First-principles data

At the r2SCAN+D4 level, (C4H4N2)(C2N2S)2 (space group P-1) (element: N) shows a field gradient Vzz at N of -9.27 10²¹ V/m², an asymmetry η of the gradient at N of 0.48, a quadrupole coupling of ¹⁴N of 4.584 MHz and a frequency of ¹⁴N's highest NQR line of 3.986 MHz.